With HSE06 on r2SCAN geometries, we obtain for an In atom (bonded to 5 O; to 4 O without the defect; 3.22 Å from the defect) at interstitial H (charge +1; as a hydroxyl; nearest metals Ga at 2.4 Å, In at 2.5 Å, Ga at 2.7 Å, Ga at 2.8 Å and In at 3.2 Å) in In-Ga-Zn oxide (amorphous, 2:2:1 metal atomic ratio) (remark: such values missed their lab check, which had only other elements; a learned potential made the glass) a quadrupole coupling C_Q of ¹¹⁵In of -304 MHz. Calculations on an In atom (bonded to 6 O; 2.79 Å from the defect) at an O vacancy holding one H (charge -1; as H on metal; the missing O was bonded to 2 In, 1 Ga and 1 Zn; nearest metals Zn at 1.9 Å, Ga at 2.0 Å, In at 2.6 Å, In at 2.8 Å and Ga at 3.2 Å) in InGaZnO4 (amorphous, low density, 5.53 g/cm³) with r2SCAN (remark: such values missed their lab check, which had only other elements; a learned potential made the glass; metals trap two of the electrons, and in HSE06 such forms are almost never as stable as charge +1) yield a quadrupole coupling C_Q of ¹¹⁵In of 216 MHz and a field-gradient asymmetry η of 0.56. With HSE06 on r2SCAN geometries, we obtain for an In atom (bonded to 5 O; to 6 O without the defect; 2.10 Å from the defect) at an O vacancy (charge +2; the missing O was bonded to 2 In and 2 Zn; nearest metals In at 2.1 Å, Zn at 2.6 Å, Zn at 2.6 Å, In at 2.7 Å and Zn at 3.2 Å) in amorphous In-Zn mixed oxide with a molar In-to-Zn ratio of 1:3 (remark: such values missed their lab check, which had only other elements; a learned potential made the glass; includes a lasting rearrangement of the glass) a quadrupole coupling C_Q of ¹¹⁵In of -291 MHz. Calculations on an In atom (bonded to 4 O and 1 H; to 5 O without the defect; 2.21 Å from the defect) at an O vacancy holding one H (charge +1; as H on metal; the missing O was bonded to 1 In, 1 Ga and 2 Zn; nearest metals Zn at 2.0 Å, Zn at 2.0 Å, In at 2.2 Å, Ga at 2.5 Å and Zn at 3.4 Å) in In-Ga-Zn oxide (amorphous, 1:1:2 metal atomic ratio) with LAK on r2SCAN geometries (remark: such values missed their lab check, which had only other elements; a learned potential made the glass) yield a quadrupole coupling C_Q of ¹¹⁵In of 222 MHz. Calculations on an In atom (neighbours O at 1.99, 2.03, 2.10 and 2.13 Å; nearest metal Zn at 3.16 Å; 2.36 Å from the defect) at an O vacancy (charge +2; the missing O was bonded to 1 In, 1 Ga and 2 Zn; nearest metals Zn at 2.1 Å, Zn at 2.2 Å, In at 2.4 Å, Ga at 2.5 Å and In at 3.0 Å) in In-Ga-Zn oxide (amorphous, 2:1:3 metal atomic ratio) with HSE06 on r2SCAN geometries (remark: such values missed their lab check, which had only other elements; a learned potential made the glass) yield a quadrupole coupling C_Q of ¹¹⁵In of -404 MHz and a field-gradient asymmetry η of 0.56. With HSE06 on r2SCAN geometries, we obtain for an In atom (bonded to 6 O; 3.43 Å from the defect) at interstitial H (charge -1; as H on metal; nearest metals Ga at 1.8 Å, In at 1.8 Å, Zn at 2.9 Å, In at 3.0 Å and In at 3.3 Å) in In-Ga-Zn oxide (amorphous, 3:1:2 metal atomic ratio) (remark: such values missed their lab check, which had only other elements; a learned potential made the glass; usually not the lowest form at this charge) a quadrupole coupling C_Q of ¹¹⁵In of -133 MHz. Calculations on an In atom (bonded to 5 O; 3.28 Å from the defect) at an O vacancy holding two H (charge 0; as two H on metals; the missing O was bonded to 3 In; nearest metals In at 2.0 Å, In at 2.1 Å, In at 2.3 Å, In at 2.8 Å and In at 3.3 Å) in amorphous In-Zn mixed oxide with a molar In-to-Zn ratio of 5:1 with r2SCAN (remark: such values missed their lab check, which had only other elements; a learned potential made the glass) yield a quadrupole coupling C_Q of ¹¹⁵In of 173 MHz and a field-gradient asymmetry η of 0.33. With LAK on r2SCAN geometries, we obtain for an In atom (bonded to 5 O; 3.85 Å from the defect) at an O vacancy (charge 0; the missing O was bonded to 3 In and 1 Zn; nearest metals Zn at 1.7 Å, In at 2.1 Å, In at 2.1 Å, In at 2.6 Å and In at 3.5 Å) in In-Ga-Zn oxide (amorphous, 2:1:1 metal atomic ratio) (remark: such values missed their lab check, which had only other elements; a learned potential made the glass; the sign means little, as η is near 1) a quadrupole coupling C_Q of ¹¹⁵In of 168 MHz. Calculations on an In atom (bonded to 5 O; 3.88 Å from the defect) at an O vacancy (charge +2; the missing O was bonded to 4 In; nearest metals In at 2.1 Å, In at 2.2 Å, In at 2.9 Å, In at 3.0 Å and In at 3.9 Å) in amorphous In2O3 with HSE06 on r2SCAN geometries (remark: such values missed their lab check, which had only other elements; a learned potential made the glass) yield a quadrupole coupling C_Q of ¹¹⁵In of -269 MHz. Calculations on an In atom (bonded to 5 O; 3.42 Å from the defect) at interstitial H (charge +1; as a hydroxyl; nearest metals Ga at 2.4 Å, In at 2.6 Å, In at 2.9 Å, In at 3.1 Å and In at 3.3 Å) in amorphous In-Ga-Zn oxide (In:Ga:Zn = 10:1:1) with HSE06 on r2SCAN geometries (remark: such values missed their lab check, which had only other elements; a learned potential made the glass; includes a lasting rearrangement of the glass) yield a quadrupole coupling C_Q of ¹¹⁵In of 310 MHz. With HSE06 on r2SCAN geometries, we obtain for an In atom (bonded to 6 O at 2.06 to 2.60 Å) in In-Ga-Zn oxide (amorphous, 3:1:1 metal atomic ratio) (no defects, quench #3) (remark: such values missed their lab check, which had only other elements; a learned potential made the glass) a quadrupole coupling C_Q of ¹¹⁵In of 234 MHz. With LAK on r2SCAN geometries, we obtain for an In atom (bonded to 6 O; 2.48 Å from the defect) at interstitial H (charge -1; as H on metal; nearest metals Zn at 1.7 Å, In at 2.3 Å, In at 2.4 Å, In at 2.5 Å and In at 3.0 Å) in amorphous In-Ga-Zn oxide (In:Ga:Zn = 4:1:1) (remark: such values missed their lab check, which had only other elements; a learned potential made the glass; usually not the lowest form at this charge; includes a lasting rearrangement of the glass) a quadrupole coupling C_Q of ¹¹⁵In of 193 MHz. With HSE06 on r2SCAN geometries, we obtain for an In atom (bonded to 6 O; 3.52 Å from the defect) at an O vacancy holding two H (charge 0; as two H on metals; the missing O was bonded to 4 In; nearest metals In at 2.1 Å, In at 2.2 Å, In at 2.7 Å, In at 3.0 Å and In at 3.5 Å) in amorphous In-Zn mixed oxide with a molar In-to-Zn ratio of 2:1 (remark: such values missed their lab check, which had only other elements; a learned potential made the glass; the structure isn't a minimum in HSE06) a quadrupole coupling C_Q of ¹¹⁵In of -244 MHz. With r2SCAN, we obtain for an In atom (bonded to 6 O; 3.77 Å from the defect) at interstitial H (charge +1; as a hydroxyl; nearest metals Ga at 2.5 Å, Ga at 2.6 Å, In at 2.7 Å, In at 3.0 Å and In at 3.0 Å) in amorphous In-Ga mixed oxide with a molar In-to-Ga ratio of 1:1 (remark: such values missed their lab check, which had only other elements; a learned potential made the glass) a quadrupole coupling C_Q of ¹¹⁵In of 306 MHz and a field-gradient asymmetry η of 0.53. With LAK on r2SCAN geometries, we obtain for an In atom (bonded to 4 O; to 6 O without the defect; 2.47 Å from the defect) at an O vacancy (charge 0; the missing O was bonded to 4 In; nearest metals In at 1.7 Å, In at 1.8 Å, In at 2.5 Å, Zn at 2.9 Å and In at 2.9 Å) in amorphous In-Zn mixed oxide with a molar In-to-Zn ratio of 1:2 (remark: such values missed their lab check, which had only other elements; a learned potential made the glass; includes a lasting rearrangement of the glass) a quadrupole coupling C_Q of ¹¹⁵In of -265 MHz. Calculations on an In atom (bonded to 5 O and 1 H; to 5 O without the defect; 2.29 Å from the defect) at an O vacancy holding one H (charge +1; as H on metal; the missing O was bonded to 3 In and 1 Ga; nearest metals Ga at 1.8 Å, In at 2.2 Å, In at 2.3 Å, In at 2.3 Å and In at 3.4 Å) in In-Ga-Zn oxide (amorphous, 5:1:3 metal atomic ratio) with LAK on r2SCAN geometries (remark: such values missed their lab check, which had only other elements; a learned potential made the glass) yield a quadrupole coupling C_Q of ¹¹⁵In of -292 MHz. With r2SCAN, we obtain for an In atom (bonded to 6 O; 3.80 Å from the defect) at an O vacancy holding one H (charge +1; as H on metal; the missing O was bonded to 2 In and 1 Zn; nearest metals In at 2.0 Å, Zn at 2.1 Å, In at 2.1 Å, Ga at 3.5 Å and In at 3.5 Å) in amorphous In-Ga-Zn oxide (In:Ga:Zn = 4:2:3) (remark: such values missed their lab check, which had only other elements; a learned potential made the glass) a quadrupole coupling C_Q of ¹¹⁵In of -107 MHz and a field-gradient asymmetry η of 0.03. With r2SCAN with semicore states, we obtain for an In atom (bonded to 6 O at 2.08 to 2.50 Å) in amorphous In-Ga mixed oxide with a molar In-to-Ga ratio of 2:1 (no defects, quench #2) (remark: such values missed their lab check, which had only other elements; a learned potential made the glass) a quadrupole coupling C_Q of ¹¹⁵In of 258 MHz.